First-principles data

r²SCAN gives Pd$_5$ZnSe (P4/mmm, no. 123) a plasma energy ħω_p of 3.0 eV, a root-mean-square Fermi velocity of 0.48 ×10⁶ m/s, a logarithmic moment ω$_{ln}$ of the Eliashberg function of 10 meV, a ħω̄_2 of 13 meV, an electron-phonon coupling constant λ times mean square phonon energy of 34 meV² and a phonon energy at which the cumulative electron-phonon coupling λ(ω) reaches half its total of 9.4 meV.